DFT results

| compound | case | theory | remark | molecular adsorption energy (negative if bound) [eV] |
|---|---|---|---|---|
| a-SiO2 (4.1 OH/nm²) | HfCl4 adsorbed on a full inhibitor layer of 1,2,4-triazole (bound by triazole + OH* → C2H2N3* + H2O; 3.4 per nm²), less one molecule per cell,, 1.45 nm² supercell | ωB97M-V//r²SCAN+rVV10 | not checked against measurements; one patch of a glass that a learned potential made; the slab has a lower form | -1.81 |